Computed values

## Zn3AsP (P21/m)
r²SCAN shifted to the HSE06 gap results
calculated onset–gap separation (E_onset − E_gap): 0.08 eV
lowest photon energy with direct absorption coefficient α_dir ≥ 10 μm⁻¹: 1.81 eV
α at 589 nm (direct transitions only): 19 per μm
ideal solar cell efficiency for a 0.5 μm thick absorber with direct absorption only: 7.8 %

## La3SiO2N3 (Fmm2)
r²SCAN shifted to the HSE06 gap results
calculated onset–gap separation (E_onset − E_gap): 0.72 eV
lowest photon energy with direct absorption coefficient α_dir ≥ 10 μm⁻¹: 3.81 eV
α at 589 nm (direct transitions only): 0.00 per μm
ideal solar cell efficiency for a 0.5 μm thick absorber with direct absorption only: 3.6 %

## Na2TlTiBr6 (P1)
r²SCAN+U+rVV10 shifted to the HSE06 gap results
calculated onset–gap separation (E_onset − E_gap): 0.19 eV
lowest photon energy with direct absorption coefficient α_dir ≥ 10 μm⁻¹: 3.87 eV
α at 589 nm (direct transitions only): 0.00 per μm
ideal solar cell efficiency for a 0.5 μm thick absorber with direct absorption only: 6.3 %

## KMnCr2O8 (P-1)
r²SCAN+U shifted to the HSE06 gap results
calculated onset–gap separation (E_onset − E_gap): 0.07 eV
lowest photon energy with direct absorption coefficient α_dir ≥ 10 μm⁻¹: 2.70 eV
α at 589 nm (direct transitions only): 0.00 per μm
ideal solar cell efficiency for a 0.5 μm thick absorber with direct absorption only: 5.3 %

## RbTlCeCl6 (P-31c)
r²SCAN+rVV10 shifted to the HSE06 gap results
calculated onset–gap separation (E_onset − E_gap): 0.24 eV
lowest photon energy with direct absorption coefficient α_dir ≥ 10 μm⁻¹: 2.90 eV
α at 589 nm (direct transitions only): 0.00 per μm
ideal solar cell efficiency for a 0.5 μm thick absorber with direct absorption only: 9.0 %

## CsRbCo2Br8 (P-1)
r²SCAN+U+rVV10 shifted to the HSE06 gap results
calculated onset–gap separation (E_onset − E_gap): 0.03 eV
lowest photon energy with direct absorption coefficient α_dir ≥ 10 μm⁻¹: 2.28 eV
α at 589 nm (direct transitions only): 0.00 per μm
ideal solar cell efficiency for a 0.5 μm thick absorber with direct absorption only: 17.8 %

## K2BiInS4 (P2/m)
r²SCAN shifted to the HSE06 gap+SOC results
calculated onset–gap separation (E_onset − E_gap): 0.38 eV
lowest photon energy with direct absorption coefficient α_dir ≥ 10 μm⁻¹: 2.75 eV
α at 589 nm (direct transitions only): 0.00 per μm
ideal solar cell efficiency for a 0.5 μm thick absorber with direct absorption only: 10.4 %

## Rb3BiSb2O6 (P-3m1)
r²SCAN shifted to the HSE06 gap+SOC results
calculated onset–gap separation (E_onset − E_gap): 0.06 eV
lowest photon energy with direct absorption coefficient α_dir ≥ 10 μm⁻¹: 3.13 eV
α at 589 nm (direct transitions only): 2.5 per μm
ideal solar cell efficiency for a 0.5 μm thick absorber with direct absorption only: 23.9 %

## Ag2GeO4 (Fddd)
r²SCAN shifted to the HSE06 gap results
calculated onset–gap separation (E_onset − E_gap): 0.00 eV
lowest photon energy with direct absorption coefficient α_dir ≥ 10 μm⁻¹: 1.94 eV
α at 589 nm (direct transitions only): 94 per μm
ideal solar cell efficiency for a 0.5 μm thick absorber with direct absorption only: 31.1 %

## Rb3SmSc2Te6 (C2/m)
r²SCAN+rVV10 shifted to the HSE06 gap results
remark: 4f levels left out
calculated onset–gap separation (E_onset − E_gap): 0.73 eV
lowest photon energy with direct absorption coefficient α_dir ≥ 10 μm⁻¹: 2.55 eV
α at 589 nm (direct transitions only): 0.00 per μm
ideal solar cell efficiency for a 0.5 μm thick absorber with direct absorption only: 8.8 %

## GdMnCl6 (C2)
r²SCAN+U+rVV10 shifted to the HSE06 gap results
calculated onset–gap separation (E_onset − E_gap): 0.18 eV
lowest photon energy with direct absorption coefficient α_dir ≥ 10 μm⁻¹: 2.66 eV
α at 589 nm (direct transitions only): 0.00 per μm
ideal solar cell efficiency for a 0.5 μm thick absorber with direct absorption only: 18.0 %

## Tl3DyBi2S6 (C2/m)
r²SCAN+rVV10 shifted to the HSE06 gap results
remark: 4f levels left out
calculated onset–gap separation (E_onset − E_gap): 0.63 eV
lowest photon energy with direct absorption coefficient α_dir ≥ 10 μm⁻¹: 2.55 eV
α at 589 nm (direct transitions only): 0.54 per μm
ideal solar cell efficiency for a 0.5 μm thick absorber with direct absorption only: 13.2 %